rhombohedral Ti2CN (space group R-3m), (11-20) slab, 9.1 Å thick film; DFT-PBEsol; work function: 3.72 eV
orthorhombic PdPtGeSi (space group Pmn2_1), (100) slab, 7.2 Å thick film; DFT (LDA); work function: 4.95 eV